DFT results

DFT (PBE) run on ordered Sn0.25Si0.75 in #115, under biaxial strain of +2% in the (110) plane, other dimensions fixed finished: strain energy Es = 9.059 meV/atom, average of the two in-plane principal stresses (tension taken as positive) = 3.000 GPa
PET-OMat-S (machine-learned potential) run on WC-type molybdenum mononitride, under biaxial strain of +3% in the (0001) plane, other dimensions fixed finished: strain energy Es = 37.60 meV/atom, average of the two in-plane principal stresses (tension taken as positive) = 18.63 GPa
DFT (PBEsol) run on PtPdSi2 in P21/m, -3% biaxial strain in the (001) plane, other dimensions held (remark: doubtful) finished: strain energy Es = 36.38 meV/atom
GFN1-xTB (tight binding) run on Si1 Sn2 in #74, under uniaxial strain of +1% in the [010] direction finished: strain energy Es = 0.490 meV/atom, σ_uniaxial (tensile > 0) = 0.566 GPa
DFT (PBEsol) run on CuPt-ordered Ga0.5Al0.5As, under uniaxial strain of -1.5% in the [0001] direction finished: strain energy Es = 2.053 meV/atom, σ_uniaxial (tensile > 0) = -1.892 GPa
HSE06 hybrid DFT run on ordered AlAs0.5P0.5 in #115, under uniaxial strain of -1% in the [110] direction (remark: doubtful: it includes the strain energy of another functional's geometry) finished: strain energy Es = 0.625 meV/atom
DFT-LDA run on rock-salt PbSe in Fm-3m, +0.5% biaxial strain in the (111) plane finished: strain energy Es = 0.285 meV/atom, average of the two in-plane principal stresses (tension taken as positive) = 0.381 GPa
MACE-MPA-0 (machine-learned potential) run on WGeSiO6 in P2, -1.5% uniaxial strain along [001] finished: strain energy Es = 0.313 meV/atom, σ_uniaxial (tensile > 0) = -0.377 GPa
PET-OMat-S (machine-learned potential) run on InGa3O6 in Cm, +0.8% uniaxial strain along [001] finished: strain energy Es = 0.529 meV/atom, σ_uniaxial (tensile > 0) = 1.682 GPa
PET-MAD-S 1.6 (machine-learned potential) run on lanthanum gallate (LaGaO3) in #74, -1.6% (010) biaxial strain finished: strain energy Es = 6.133 meV/atom, average of the two in-plane principal stresses (tension taken as positive) = -5.316 GPa
PET-OMat-S (machine-learned potential) run on In1 Li2 Sb1 in #123, +2.4% (001) biaxial strain (remark: doubtful: it relaxed to a cell whose proportions differ from the given one's by over 8%) finished: strain energy Es = 2.992 meV/atom, average of the two in-plane principal stresses (tension taken as positive) = -0.011 GPa
SevenNet-l3i5+D3(BJ) (machine-learned potential) run on As4 Ge1 Si1 Sn1 in #3, -1% (001) biaxial strain finished: strain energy Es = 1.084 meV/atom, average of the two in-plane principal stresses (tension taken as positive) = -0.726 GPa